DFT results

Within r2SCAN+rVV10, the (101) facet of Sc$_4$SbTe$_4$ [C2/m] is found to have a surface energy of 0.57 J/m2.
The (01-12) facet of Bi$_2$MgSnO$_6$ [R3] was studied in DFT (r2SCAN), where its surface energy equals 0.77 J/m2.
The (111) facet of scrutinyite-type SnO$_2$ was studied in DFT (r2SCAN), where its surface energy equals 1.52 J/m2.
Within DFT (r2SCAN), the (10-7) facet of Tb$_3$Ga$_8$ [C2/m] is found to have a surface energy of 0.93 J/m2.
The (110) surface of NbPd7 [Cmmm] was studied in DFT (r2SCAN), where its surface energy equals 1.76 J/m2.
The (100) facet of Zr$_3$Si [P4$_2$/n] was studied in DFT (r2SCAN), where its surface energy equals 1.95 J/m2.
The (100) facet of pyrite-type ZnO$_2$ was studied in DFT (r2SCAN), where its surface energy equals 0.80 J/m2.
Within DFT (r2SCAN), the (102) facet of Ba$_2$Ag$_3$InSn$_4$ [P-4m2] is found to have a surface energy of 0.60 J/m2.
Within DFT (r2SCAN), the (11-21) facet of ScNb$_2$B$_6$ [P6/mmm] is found to have a surface energy of 2.53 J/m2.
Within r2SCAN+rVV10, the (12-32) facet of TlSbF$_6$ [R-3] is found to have a surface energy of 0.26 J/m2.
The (111) facet of LiTiIrAl [F-43m] was studied in DFT (r2SCAN), where its surface energy equals 1.60 J/m2.
The (0001) facet of PrHfSbO$_6$ [P312] was studied in DFT (r2SCAN), where its surface energy equals 1.20 J/m2.
The (100) facet of Sr$_2$GaNbO$_6$ [I4/m] was studied in DFT (r2SCAN), where its surface energy equals 1.30 J/m2.
Within DFT (r2SCAN), the (100) facet of spinel CoCr$_2$O$_4$ [Fd-3m] is found to have a surface energy of 1.75 J/m2.
The (111) facet of Cu$_2$MgIn$_2$S$_5$ [C222$_1$] was studied in r2SCAN+rVV10 (remark: may be polar), where its surface energy equals 0.75 J/m2.
Within DFT (r2SCAN), the (310) surface of NaCd3O4 [Pm-3m] is found to have a surface energy of 0.90 J/m2.
Within DFT (r2SCAN), the (11-21) facet of Zr$_2$P [P-62m] is found to have a surface energy of 1.70 J/m2.
The (001) facet of HfNi$_2$Si$_3$ [I4/mmm] (NSP calculation) was studied in DFT (r2SCAN), where its surface energy equals 1.16 J/m2.
The (213) surface of Fe5Co [P4/mmm] was studied in DFT (r2SCAN), where its surface energy equals 2.75 J/m2.
Within DFT (r2SCAN), the (100) surface of BiNiO(AsO4) [P-1] is found to have a surface energy of 0.53 J/m2.
Within DFT (r2SCAN), the (013) facet of SrNi$_2$P$_4$ [Fddd] (NSP calculation) is found to have a surface energy of 0.81 J/m2.
The (11-3) facet of Y$_2$FeCrO$_6$ [P2$_1$/c] was studied in r2SCAN+U, where its surface energy equals 1.51 J/m2.
Within DFT (r2SCAN), the (332) facet of V$_2$B [I4/m] is found to have a surface energy of 3.60 J/m2.
The (102) facet of Mn$_4$FeGa$_5$ [P4/mmm] was studied in DFT (r2SCAN), where its surface energy equals 1.40 J/m2.